According to BLYP+D3(BJ), Mg2SnSiAs4 [I-4, #82] (biaxial ε_∥ = +2%, (100) plane) has a directional harmonic mean hole mass ⟨1/m_h*⟩⁻¹ of 0.204 mₑ. According to DFT-r2SCAN, Mg2Cd3Se3Te2 [R3m, #160] ((10-10)-plane biaxial strain: -4.5%, cell clamped out of plane) has a mean distance to the closest neighbouring atom of 2.580 Å, a shortest Mg–X distance (X in the first shell) of 2.486 Å and a distance from Mg to its farthest first-shell neighbor of 2.671 Å. At the PET-OMAD-S+D3(BJ) (machine-learned potential) level, C10H6O6 [C2/c, #15] (under an applied pressure of 3 GPa) (remark: without LO-TO splitting) shows a highest Γ-point phonon frequency of 3230 cm^-1. At the DD-r2SCANH level, Y3NbO7 (yttrium niobium oxide) [Pnma, #62] shows a calculated energy gap of 5.2 eV. According to r2SCAN+D3(BJ), C18H10Te4 [P-1] has a unit-cell parameter a of 7.009 Å, a b lattice parameter of 7.410 Å, a c lattice constant of 8.798 Å, a volumetric mass density of 2.946 g/cm3 and a mean distance to the closest neighbouring atom of 1.286 Å. According to r2SCAN+rVV10, HfZr2VN4 (hafnium zirconium vanadium nitride) [C2, #5] (opposite spins on successive (110) layers) has an electronic DOS in a window of about ±0.4 eV centered on the Fermi energy of 0.307 states/eV per atom and a largest local spin magnetic moment μ_spin of 1.967 μ_B. At the DFT-r2SCAN level, Al3Te2Se2 [C2/m, #12] shows a calculated energy gap of 0.0 eV. At the DFT-HSE06 level, GaB2As2Sb [Imm2, #44] ((100)-plane biaxial strain: +1%, cell clamped out of plane) shows an electronic DOS in a window of about ±0.2 eV centered on the Fermi energy of 0.039 states/eV per atom. According to DFT-PBEsol, the V-Mn-Al compound V2Mn3Al [P4/mmm, #123] has a net spin moment of 0.3 μ_B/atom. At the r2SCAN+D3(BJ) level, C9H5F3MoO3 [P1, #1] (under an applied pressure of 4 GPa) (remark: doubtful) shows a m_e* of 7.17 mₑ. At the SOGGA11 level, gamma-MoNi3 shows an electronic DOS in a window of about ±0.2 eV centered on the Fermi energy of 0.817 states/eV per atom. At the DFT-r2SCAN level, CoNiGa2 [P4/mmm] (P4/mmm order with 11% unlike pairs) shows a unit-cell parameter a of 2.876 Å, a c lattice constant of 17.11 Å, a volumetric mass density of 9.051 g/cm3 and a mean distance to the closest neighbouring atom of 2.478 Å. At the HSE06+D3(BJ) level, C3H5N5 [P21/c] (remark: without LO-TO splitting) shows a highest Γ-point phonon frequency of 3341 cm^-1. According to DD-r2SCANH, C17H13F3O5S [P-1, #2] (under an applied pressure of 0.5 GPa) has a calculated energy gap of 3.5 eV. According to DFT-PBEsol, the Co-Pd-Ni compound CoPdNi5 [Imm2, #44] has a unit-cell parameter a of 2.521 Å, a b lattice parameter of 3.483 Å, a c lattice constant of 17.63 Å, a volumetric mass density of 9.838 g/cm3 and a mean distance to the closest neighbouring atom of 2.427 Å. According to DFT-PBEsol, KLaTi2O6 [Fm-3m] has a shear sound speed (polycrystalline) of 4.655 km s⁻¹ and a Θ_D (elastic) of 677.2 K.